Formula  Symmetry  System  Functional  Remark  Result
InAl3B2N6  P3m1, no. 156  at 10 GPa  DFT-r2SCAN  -  electron effective mass m* 0.81 m₀
MgZn2Cl6  C2/m, no. 12  -  PBE0  -  computed E_gap 6.67 eV
BaAgTeF  P4/nmm  -  SevenNet-l3i5 (machine-learned potential)  -  bulk modulus B0 38 GPa
BaYCu2Ga2  P-3m1, no. 164  under uniaxial strain of +1.2% in the [1-100] direction  DFT-r2SCAN  -  computed E_gap 0.00 eV
Ti2W3Ni  C2, no. 5  -  EAM (force field)  doubtful: the cell is unstable against strain in DFT  Voigt–Reuss–Hill shear modulus 33.58 GPa; Hill Young's modulus EH 94.44 GPa; polycrystalline Poisson's ratio ν (Hill average) 0.406; longitudinal sound velocity vl (polycrystalline) 4.173 km s⁻¹; polycrystalline shear wave velocity 1.660 km s⁻¹; ΘD (elastic) 222.1 K
C28H16N2  C2/c, no. 15  under +2.4% shear between [010] and [001]  mTASK  -  computed E_gap 1.92 eV
In4NAs2Sb  P-4m2, no. 115  -  r2SCAN0  doubtful: the k-mesh, or the interpolation on it, may be too coarse  computed E_gap 0.39 eV
Sc2Cu4SiGeC2  Amm2, no. 38  -  DFT-HSE06  -  DOS within ~0.2 eV of EF 0.337 states/eV per atom